First-principles data

An In atom (neighbours O at 2.07, 2.14, 2.17 and 2.30 Å; H at 1.82 Å; nearest metal Ga at 2.96 Å; 1.82 Å from the defect) at an O vacancy holding one H (charge +1; as H on metal; the missing O was bonded to 2 In and 1 Ga; nearest metals In at 2.1 Å, In at 2.2 Å, Ga at 2.9 Å, Zn at 3.8 Å and Zn at 4.1 Å) in low-density a-InGaZnO4 (ρ = 5.53 g/cm³) was studied in HSE06 ΔSCF on r2SCAN geometries (remark: not checked against measurements; a learned potential made the glass; without the cell's charged background, about 0.2 eV higher per unit of positive charge), where its core-level In 3d binding-energy shift (relative to its element's mean in the defect-free film) equals 0.60 eV.